Simulation summary

Be(N3)Cl [C2/m] / r2SCAN+rVV10 / enthalpy of formation: -0.42 eV per atom
Ba2Be3N3Cl [P321] / r2SCAN+rVV10 / enthalpy of formation: -1.23 eV per atom
Pt3CuAl8 [P4/mmm] / r2SCAN / enthalpy of formation: -0.78 eV per atom
Sr2CoSbO6 [Fm-3m], no spin / r2SCAN+U / enthalpy of formation: -2.23 eV per atom
LaTh2B2C3 [Pm], NSP calculation / r2SCAN+rVV10 / enthalpy of formation: -0.49 eV per atom
Cu3Se2S [P-6m2] / r2SCAN / enthalpy of formation: -0.24 eV per atom
YZn12 [I4/mmm] / PBE / enthalpy of formation: -0.18 eV per atom
W3Be2B2 [Immm] / r2SCAN / enthalpy of formation: -0.31 eV per atom